Task: estimate the r2SCAN result for N occupying the oxygen site in a-InGaZnO4 cooled from the melt at 270 K/ps (O site originally coordinated by Ga (1.82 Å) and two In (2.13 and 2.18 Å)) (remark: a learned potential made the glass; not checked against measurements, and a related check on crystals missed; a single hole may be bound too weakly; one site in one model).
Answer: E_CBM - E(+1/0) 0.86 eV, E_CBM - E(0/−1) 0.19 eV, E(+1/0) - E_VBM 0.38 eV and E(0/−1) - E_VBM 1.05 eV